First-principles data

## a-Al₂O₃ with a surface OH coverage of 7.2 per nm², reaction O-H* + Mo(MeCp)(CO)2(NO) → O-Mo(CO)2(NO)* + MeCpH (Mo(MeCp)(CO)2(NO) = dicarbonyl(methylcyclopentadienyl)(nitrosyl)molybdenum) at a full inhibitor layer of acetic acid (bound by AcOH + OH* → C2H3O2* + H2O; 5.4 per nm²), less one molecule per cell,, A = 1.11 nm² per cell
rev-vdW-DF2//r²SCAN+rVV10 results
remark: not checked against measurements; a higher saddle may lie on the way; an unconfirmed saddle; one patch of a glass that a learned potential made; the reference layer relaxed to a lower form; the slab has a lower form
transition-state energy (relative to the separated reactants): 2.17 eV
activation barrier (from the adsorbed state): 2.94 eV
shift of the transition-state energy by the inhibitor (inhibited less uninhibited surface, each at its best site): 1.86 eV

## amorphous HfSiO4, reaction Hf-O + H2 → Hf-H + H-O of one molecule with one Hf-O bond, mean over 3 typical bonds
r²SCAN+rVV10 results
remark: barely checked against measurements; a learned potential made the glass; probably about 0.2 eV too low, to judge by coupled cluster on molecules; the search is unsure in glasses with a metal; at some sites the attacked bond doesn't fully break
transition-state energy (relative to the free gas and the empty glass): 1.86 eV

## a-SiO₂ with a surface OH coverage of 4.1 per nm², reaction O-H* + MoCl5 → O-MoCl4* + HCl at a full inhibitor layer of benzotriazole (bound by benzotriazole + OH* → C6H4N3* + H2O; 2.1 per nm²), A = 1.45 nm² per cell
r²SCAN+rVV10 results
remark: not checked against measurements; one patch of a glass that a learned potential made; the slab has a lower form
transition-state energy (relative to the separated reactants): -0.03 eV
activation barrier (from the adsorbed state): 0.94 eV
shift of the transition-state energy by the inhibitor (inhibited less uninhibited surface, each at its best site): 0.39 eV
reaction energy (from the separated reactants to the adsorbed products): -0.25 eV
reaction energy (from the separated reactants to the separated products): -0.23 eV

## a-Si₃N₄ surface bearing 4.3 NH₂ groups and 4.3 NH groups per nm², reaction N-H* + MoO2Cl2 → N-MoO2Cl* + HCl at a full inhibitor layer of butyltrihydroxysilane (bound by Si(nBu)(OH)3 + NH2* → SiC4H11O3* + NH3; 3.4 per nm²), less one molecule per cell,, A = 1.16 nm² per cell
r²SCAN+rVV10 results
remark: not checked against measurements; an unconfirmed saddle; its edge-sharing tetrahedra may be unusually reactive; one patch of a glass that a learned potential made; the reference layer relaxed to a lower form; the slab has a lower form
transition-state energy (relative to the separated reactants): -0.99 eV
activation barrier (from the adsorbed state): 0.31 eV

## bare TiN(100) slab, reaction Mo(cht)(CO)3 → MoC10H8O3* (in which its C bonds to the surface's N; Mo(cht)(CO)3 = tricarbonyl(cycloheptatriene)molybdenum), A = 1.16 nm² per cell
optB88-vdW//r²SCAN+rVV10 results
remark: r2SCAN+rVV10 missed its lab check on barriers
transition-state energy (relative to the separated reactants): -0.77 eV

## amorphous InGaZnO4, reaction Ga-O + H2 → Ga-H + H-O of one molecule with one Ga-O bond, at one 2.13 Å bond picked for a low transition state, with the attacked Ga bonded to 5 O, and the leaving O to 2 Zn, 1 In and 1 Ga at angles of 93°, 121° and 129° to the bond
rev-vdW-DF2 on r²SCAN+rVV10 geometries results
remark: barely checked against measurements; a learned potential made the glass; probably about 0.2 eV too low, to judge by coupled cluster on molecules; the search is unsure in glasses with a metal; reducing the cations instead may be far more favourable
transition-state energy (relative to the free gas and the empty glass): 1.07 eV
activation barrier (from the molecule's lowest state beside the bond): 0.44 eV

## clean (110) facet of W, reaction HfCl4 → HfCl3* + Cl* at a full inhibitor layer of 1-hexyne (bound by BuCCH → C6H9* + ½ H2; 5.4 per nm²), less one molecule per cell,, A = 1.48 nm² per cell
optB88-vdW//r²SCAN+rVV10 results
remark: not checked against measurements; from a constrained structure, not a true saddle; the top may be a constrained point on the way into the layer
transition-state energy (relative to the separated reactants): 0.84 eV
shift of the transition-state energy by the inhibitor (inhibited less uninhibited surface, each at its best site): 3.28 eV

## a-HfO₂ with a surface OH coverage of 6.7 per nm², reaction O-H* + Hf(OtBu)4 → O-Hf(OtBu)3* + tBuOH (Hf(OtBu)4 = tetrakis(tert-butoxo)hafnium) at a full inhibitor layer of butanethiol (bound by BuSH + OH* → C4H9S* + H2O; 3.3 per nm²), A = 1.19 nm² per cell
optB88-vdW//r²SCAN+rVV10 results
remark: not checked against measurements; a surface atom is drawn up, over an unknown barrier; an unconfirmed saddle; one patch of a glass that a learned potential made
transition-state energy (relative to the separated reactants): 0.13 eV
shift of the transition-state energy by the inhibitor (inhibited less uninhibited surface, each at its best site): 2.18 eV

## a-Ta₂O₅ with a surface OH coverage of 4.7 per nm², reaction MoCl5 → MoCl4* + Cl* at a full inhibitor layer of butylphosphonic acid (bound by BuPO3H2 + OH* → PC4H10O3* + H2O; 4.7 per nm²), A = 1.27 nm² per cell
rev-vdW-DF2//r²SCAN+rVV10 results
remark: not checked against measurements; from a constrained structure, not a true saddle; one patch of a glass that a learned potential made; the slab has a lower form
transition-state energy (relative to the separated reactants): 5.02 eV
activation barrier (from the adsorbed state): 5.56 eV

## a-SiCN:H with 39 at.% H (modeled as Si₃₆N₂₂C₂₈H₅₄), reaction Si-H + HCl → Si-Cl + H2 of one molecule with one Si-H bond, average of 3 typical bonds
PBE0-D3(BJ) on r²SCAN+rVV10 geometries results
remark: barely checked against measurements; the glass is a bond-switching model; probably about 0.2 eV too low, to judge by coupled cluster on molecules
transition-state energy (relative to the free gas and the empty glass): 1.08 eV
activation barrier (from the molecule's lowest state beside the bond): 1.55 eV

## porous organosilicate glass (SiCOH) with two methyl groups to three Si (modelled as Si27C18O45H54), reaction Si-CH3 + NH3 → Si-NH2 + CH4 of one molecule with one Si-CH3 bond, at one 1.84 Å bond picked as typical, with the attacked Si bonded to 3 O and 1 C, and the leaving C to 3 H and 1 Si at angles of 109°, 111° and 112° to the bond
PBE0-D3(BJ) on r²SCAN+rVV10 geometries results
remark: barely checked against measurements; the glass is a bond-switching model; probably about 0.2 eV too low, to judge by coupled cluster on molecules
transition-state energy (relative to the free gas and the empty glass): 2.28 eV
activation barrier (from the molecule's lowest state beside the bond): 2.66 eV

## bare Cu(111), reaction Hf(NMe2)4 → C8H23HfN4* + H* (by C-H scission; Hf(NMe2)4 = tetrakis(dimethylamido)hafnium) at a full inhibitor layer of CF3COOH (bound by CF3COOH → C2O2F3* + ½ H2; 6.1 per nm²), 1.48 nm² cell
r²SCAN+rVV10 results
remark: not checked against measurements; a higher saddle may lie on the way; a surface atom is drawn up, over an unknown barrier; an unconfirmed saddle; the inhibitors move aside, over an unknown barrier
transition-state energy (relative to the separated reactants): 2.24 eV

## disordered RuO₂ adlayer on Ru(0001) with surface OH coverage of 3.8 per nm² (model of native RuOx on Ru), reaction O-H* + RuO4 → O* and (RuO4·H)*, A = 1.57 nm² per cell
r²SCAN+rVV10 results
remark: this method missed its lab check on barriers; one patch of a glass that a learned potential made; other bonds change too
transition-state energy (relative to the separated reactants): -1.50 eV

## a-SiC:H with 42 at.% H (modeled as Si₄₀C₄₄H₆₀), reaction Si-C + H2O → Si-OH + H-C of one molecule with one Si-C bond, single typical site, bond length 1.88 Å, first shell of target Si: 4 C, of leaving C: 2 H and 2 Si, angles to the bond at C: 107°, 108°, 111°
r²SCAN on r²SCAN+rVV10 geometries results
remark: barely checked against measurements; the glass is a bond-switching model; probably about 0.2 eV too low, to judge by coupled cluster on molecules
transition-state energy (relative to the free gas and the empty glass): 2.73 eV
activation barrier (from the molecule's lowest state beside the bond): 2.98 eV

## fluorosilicate glass (SiOF) with 7% F (modelled as Si36F8O68), reaction Si-O + HCl → Si-Cl + H-O of one molecule with one Si-O bond, at one 1.62 Å bond picked as typical, with the attacked Si bonded to 4 O, and the leaving O to 2 Si at an angle of 142° to the bond
rev-vdW-DF2 on r²SCAN+rVV10 geometries results
remark: barely checked against measurements; the glass is a bond-switching model; probably about 0.2 eV too low, to judge by coupled cluster on molecules; the highest of 2 saddles
transition-state energy (relative to the free gas and the empty glass): 1.58 eV
activation barrier (from the molecule's lowest state beside the bond): 2.02 eV

## clean (0001) facet of Ru, reaction AlH3(NMe3) → AlH2(NMe3)* + H* (AlH3(NMe3) = trihydrido(trimethylamine)aluminium) at a full inhibitor layer of aniline (bound by aniline → C6H6N* + ½ H2; 1.9 per nm²), less one molecule per cell,, A = 1.57 nm² per cell
r²SCAN+rVV10 results
remark: not checked against measurements
transition-state energy (relative to the separated reactants): -4.20 eV
activation barrier (from the adsorbed state): 0.11 eV
shift of the transition-state energy by the inhibitor (inhibited less uninhibited surface, each at its best site): 0.38 eV
reaction energy (from the separated reactants to the adsorbed products): -4.25 eV